Calculated properties

aluminum monosulfide, nanosheet
functional: HSE06@PBE
E_vac − E_CBM: 3.19 eV

Ga3AlAs4 (P-4m2)
functional: GGA-PBEsol
cell volume per atom: 22.8 Å³ per atom

Cs2PbSnCl6 (P4/m), -3% uniaxial strain along [110], other dimensions held
functional: GGA-PBEsol
avg. NN distance r_NN: 2.902 Å
min. Cl–1NN distance: 2.719 Å
longest Cl bond length in the first coordination shell: 2.835 Å

LaSnAlTiO6 (F-43m, #216), +1% uniaxial strain parallel to [111]
functional: GGA-PBE
remark: doubtful: the cell's symmetry or starting geometry may have kept it from a lower structure
avg. NN distance r_NN: 2.085 Å
min. Al–1NN distance: 1.917 Å
longest Al bond length in the first coordination shell: 1.918 Å
avg. transverse strain ε_T: -0.239 %